{"formula": "bare wurtzite ZnO(10-10) surface", "case": "surface Zn atom (bonded to 3 O, and to Cl of the adsorbate; level with the adsorbate-free surface's top heavy atom; one of 2 alike) beside intact adsorbed HfCl4, surface coverage 0.75 nm⁻²", "xc": "PBEsol ΔSCF on r2SCAN+rVV10 geometries", "remark": "its lab check passed, but had no case like this; its calibration, in a metal, may not carry over", "Zn 2p3/2 binding energy (referenced to the vacuum level of the adsorbate-free surface, calibrated to one measured line) [eV]": 1026.36}